Computed values

crystal; space group; method; result
P2Se3; Pnma, #62; PBE+D3(BJ); E_form 0.02 eV atom⁻¹
InGa2AlO6; Cm; SCAN; calculated min. direct gap 2.686 eV